{"compound": "Bi₂OS₂", "space_group": "P4/nmm", "method": "r2SCAN with spin-orbit coupling", "E_inv (r2SCAN, negative for inverted bands) [eV]": 2.36}
{"compound": "Sb₂SeI", "space_group": "R3̄m", "method": "r2SCAN with spin-orbit coupling", "E_inv (r2SCAN, negative for inverted bands) [eV]": -0.29}
{"compound": "Na₂AuBi", "space_group": "Cmcm", "method": "r2SCAN with spin-orbit coupling", "E_inv (r2SCAN, negative for inverted bands) [eV]": 0.34}
{"compound": "Sr₂AuBi", "space_group": "I4/mmm", "method": "r2SCAN with spin-orbit coupling", "E_inv (r2SCAN, negative for inverted bands) [eV]": 0.84}